Computed values

Hf5Si4 (P41212) by optPBE-vdW -> density of states within about 0.4 eV of the Fermi level 0.514 states/eV per atom
Ag3HfS4 (P-43m), neutral Hf vacancy (VHf), 32-atom simulation cell by DFT (r2SCAN) -> density of states within about 0.4 eV of the Fermi level 0.704 states/eV per atom
VNb2HfO8 (Cmmm) by WC -> density of states within about 0.4 eV of the Fermi level 0.418 states/eV per atom, spin polarisation near the Fermi level 69.40 %, largest spin moment on one atom 1.829 μB
Al2ZrSi (I4/mmm) by SG4 -> density of states within about 0.4 eV of the Fermi level 0.366 states/eV per atom
BaSr3Cu2 (C2/m), Au substituting for Cu (site 2 of 2), 1 in 12 by HISS -> density of states within about 0.4 eV of the Fermi level 0.711 states/eV per atom
NbZr3HfN5 (R3m), neutral O interstitial defect (O_i), 30-atom simulation cell by DFT-PBEsol -> density of states within about 0.4 eV of the Fermi level 0.304 states/eV per atom
V2CSi (P63/mmc) by hybrid DFT (HSE06) -> density of states within about 0.4 eV of the Fermi level 0.307 states/eV per atom
AlTi2C MAX phase (P63/mmc), Ag replacing Al (AgAl), substitution level 1/8 by hybrid DFT (HSE06) -> density of states within about 0.4 eV of the Fermi level 0.332 states/eV per atom
In9Rh2Ba (P6/mmm), Ag replacing Rh (AgRh), substitution level 1/4 by DFT (r2SCAN) -> density of states within about 0.4 eV of the Fermi level 0.352 states/eV per atom
D022 tantalum trialuminide, Mg replacing Al (MgAl) (site 1 of 2), substitution level 1/27 by DFT (r2SCAN) -> density of states within about 0.4 eV of the Fermi level 0.189 states/eV per atom
D019 Ti3In (P63/mmc) by HISS (remark: doubtful: the average over energy may be far from the value at the Fermi level itself, and can even change the other way) -> density of states within about 0.4 eV of the Fermi level 0.674 states/eV per atom
NiPdTi2Si4 (Pm) by DFT-PBEsol -> density of states within about 0.4 eV of the Fermi level 0.434 states/eV per atom
Sc5Te2 (Cmcm), neutral Te vacancy (VTe) (site 1 of 2), 28-atom simulation cell by DFT (LDA) -> density of states within about 0.4 eV of the Fermi level 1.120 states/eV per atom
Hf2RhNiCu2Al2 (P-4m2), neutral Hf-on-Rh antisite, 32-atom cell by DFT (LDA) -> density of states within about 0.4 eV of the Fermi level 0.586 states/eV per atom
Au4Sc2MgSr (R-3m), W replacing Sc (WSc), substitution level 1/8 by DFT (r2SCAN) -> density of states within about 0.4 eV of the Fermi level 0.577 states/eV per atom
WNbTa2S8 (P-6m2), In replacing W (InW), substitution level 1/4 by DFT (r2SCAN) (remark: doubtful: the cells may differ in a second way, such as a distortion that only some of them made, so their differences needn't come from the stated change) -> density of states within about 0.4 eV of the Fermi level 0.545 states/eV per atom
NiPtCoMn (Pmmm), Cu replacing Pt (CuPt), substitution level 1/8 by DFT (r2SCAN) -> density of states within about 0.4 eV of the Fermi level 0.577 states/eV per atom, spin polarisation near the Fermi level -42.13 %, net spin moment of the cell 54.65 μB, largest spin moment on one atom 3.842 μB
Ag14PdPt (Amm2), neutral Ag vacancy (VAg) (site 5 of 7), 32-atom simulation cell by N12 -> density of states within about 0.4 eV of the Fermi level 0.312 states/eV per atom
CsCl-type CdAg, Li replacing Ag (LiAg), with 25% lithium by DFT (r2SCAN) -> density of states within about 0.4 eV of the Fermi level 0.249 states/eV per atom
WNbSi3C5 (P3m1), neutral C-on-Si antisite defect (CSi) (site 2 of 3), 40-atom simulation cell by hybrid DFT (HSE06) -> density of states within about 0.4 eV of the Fermi level 0.229 states/eV per atom
InAg2Se2S (Cc) by DFT (LDA) -> density of states within about 0.4 eV of the Fermi level 0.521 states/eV per atom
UPS (P4/nmm) by DFT (r2SCAN) -> density of states within about 0.4 eV of the Fermi level 0.832 states/eV per atom, spin polarisation near the Fermi level 79.25 %, largest spin moment on one atom 2.419 μB [lab value: ordered moment = 1.6 μB (ZrSiS type, for U)]
ZrNi3Ge2 (P63/mmc), Ti substituting for Zr, 1 in 6 by OFR2 -> density of states within about 0.4 eV of the Fermi level 0.656 states/eV per atom
Cu2MgBa (P63/mmc) by optB86b-vdW -> density of states within about 0.4 eV of the Fermi level 0.525 states/eV per atom